Simulation summary

- 6-cation-layer α-Al2O3(11-20) slab (corundum, R-3c) in vacuum, H2O adsorbed on both surfaces at 5 per 36 Å² each, indexed to lattice parameters 4.8, 4.8 and 13.0 Å: r²SCAN+rVV10 (remark: not checked against measurements) surface stress σ_s parallel to the 5.12 Å side of the cell (+ tensile, − compressive) -4.41 N/m, surface stress τ transverse to the 5.12 Å unit-cell edge (τ > 0 tensile) -1.83 N/m, absolute shear surface stress along the 5.12 Å lattice vector 0.22 N/m